DFT results

rev-vdW-DF2 predicts that MoO adsorbed on Si-terminated t-MoSi2(112) has a sum of net atomic Bader charges over the adsorbate of -0.82 e, a change in work function due to adsorption of one adsorbate per 1.24 nm² of 0.07 eV and a highest harmonic vibrational frequency of the adsorbate of 627 cm-1.
rev-vdW-DF2//r2SCAN+rVV10 predicts that the reaction Si-H* + HfI4 → Si-HfI3* + HI (ligand exchange on a hydrogen-ended surface) on H-terminated Si(100)-(2×1) with one H per dimer atom (A = 1.18 nm² per surface cell) (remark: not checked against measurements) has an adsorption energy prior to reaction, negative for binding of -0.47 eV, a ΔE_rxn from the separated reactants to the separated products of 1.17 eV, a reaction energy from separated reactants to adsorbed products, before desorption of 0.88 eV and an energy needed to release the adsorbed product into the gas phase of 0.30 eV.